Computed values

Crystal, Case, Functional, Remark, Result
gaseous Mo(tBu)F5, name: (tert-butyl)pentafluoromolybdenum, binary-encounter-Bethe (BEB) theory on G0W0 levels//ωB97X-D3(BJ), not checked against measurements, ionization rate constant Kiz for Maxwellian electrons at Te = 2 eV 1.6e-16 m³/s; ionization rate constant Kiz for Maxwellian electrons at Te = 3 eV 1.9e-15 m³/s; ionization rate constant Kiz for Maxwellian electrons at Te = 5 eV 1.7e-14 m³/s; ionization rate constant Kiz for Maxwellian electrons at Te = 10 eV 1.1e-13 m³/s
gaseous Ru(NH2)2, name: diamidoruthenium, binary-encounter-Bethe (BEB) theory on G0W0 levels//ωB97X-D3(BJ), not checked against measurements; a ground state's spin is unsure, ionization rate constant Kiz for Maxwellian electrons at Te = 2 eV 1.2e-15 m³/s; ionization rate constant Kiz for Maxwellian electrons at Te = 3 eV 6.3e-15 m³/s; ionization rate constant Kiz for Maxwellian electrons at Te = 5 eV 2.9e-14 m³/s; ionization rate constant Kiz for Maxwellian electrons at Te = 10 eV 1.2e-13 m³/s
gaseous In(OH)(Me-amd)2, "name: bis(N,N'-dimethylacetamidinato)(hydroxo)indium", binary-encounter-Bethe (BEB) theory on Hartree-Fock orbitals with an ωB97M-V threshold, not checked against measurements, ionization rate constant Kiz for Maxwellian electrons at Te = 2 eV 1e-15 m³/s; ionization rate constant Kiz for Maxwellian electrons at Te = 3 eV 6.8e-15 m³/s; ionization rate constant Kiz for Maxwellian electrons at Te = 5 eV 4.1e-14 m³/s; ionization rate constant Kiz for Maxwellian electrons at Te = 10 eV 2.1e-13 m³/s
gaseous SOI2, name: diiodooxosulfur, binary-encounter-Bethe (BEB) theory on G0W0 levels//ωB97X-D3(BJ), not checked against measurements, ionization rate constant Kiz for Maxwellian electrons at Te = 2 eV 6.7e-16 m³/s; ionization rate constant Kiz for Maxwellian electrons at Te = 3 eV 4.9e-15 m³/s; ionization rate constant Kiz for Maxwellian electrons at Te = 5 eV 2.8e-14 m³/s; ionization rate constant Kiz for Maxwellian electrons at Te = 10 eV 1.3e-13 m³/s
gaseous V(O)H2, name: dihydridooxovanadium, binary-encounter-Bethe (BEB) theory on G0W0 levels//ωB97X-D3(BJ), not checked against measurements, ionization rate constant Kiz for Maxwellian electrons at Te = 2 eV 1.5e-16 m³/s; ionization rate constant Kiz for Maxwellian electrons at Te = 3 eV 1.3e-15 m³/s; ionization rate constant Kiz for Maxwellian electrons at Te = 5 eV 8.9e-15 m³/s; ionization rate constant Kiz for Maxwellian electrons at Te = 10 eV 4.5e-14 m³/s
gaseous IrMeF2, name: difluoro(methyl)iridium, binary-encounter-Bethe (BEB) theory on G0W0 levels//ωB97X-D3(BJ), not checked against measurements, ionization rate constant Kiz for Maxwellian electrons at Te = 2 eV 2.4e-16 m³/s; ionization rate constant Kiz for Maxwellian electrons at Te = 3 eV 2e-15 m³/s; ionization rate constant Kiz for Maxwellian electrons at Te = 5 eV 1.3e-14 m³/s; ionization rate constant Kiz for Maxwellian electrons at Te = 10 eV 7.3e-14 m³/s
gaseous H2SO4, name: sulfuric acid, binary-encounter-Bethe (BEB) theory on G0W0 levels//ωB97X-D3(BJ), not checked against measurements, ionization rate constant Kiz for Maxwellian electrons at Te = 2 eV 5.3e-17 m³/s; ionization rate constant Kiz for Maxwellian electrons at Te = 3 eV 6.9e-16 m³/s; ionization rate constant Kiz for Maxwellian electrons at Te = 5 eV 6.5e-15 m³/s; ionization rate constant Kiz for Maxwellian electrons at Te = 10 eV 4.5e-14 m³/s
gaseous CH2SiH3, name: silylmethyl radical, binary-encounter-Bethe (BEB) theory on G0W0 levels//ωB97X-D3(BJ), not checked against measurements, ionization rate constant Kiz for Maxwellian electrons at Te = 2 eV 1.7e-16 m³/s; ionization rate constant Kiz for Maxwellian electrons at Te = 3 eV 1.5e-15 m³/s; ionization rate constant Kiz for Maxwellian electrons at Te = 5 eV 1e-14 m³/s; ionization rate constant Kiz for Maxwellian electrons at Te = 10 eV 5.5e-14 m³/s
gaseous Sn(acac)2, name: bis(acetylacetonato)tin, binary-encounter-Bethe (BEB) theory on Hartree-Fock orbitals with an ωB97M-V threshold, not checked against measurements, ionization rate constant Kiz for Maxwellian electrons at Te = 2 eV 1e-15 m³/s
gaseous SbH2(SiMe3), name: dihydrido(trimethylsilyl)antimony, binary-encounter-Bethe (BEB) theory on G0W0 levels//ωB97X-D3(BJ), not checked against measurements, ionization rate constant Kiz for Maxwellian electrons at Te = 2 eV 8e-16 m³/s; ionization rate constant Kiz for Maxwellian electrons at Te = 3 eV 5.7e-15 m³/s; ionization rate constant Kiz for Maxwellian electrons at Te = 5 eV 3.3e-14 m³/s; ionization rate constant Kiz for Maxwellian electrons at Te = 10 eV 1.5e-13 m³/s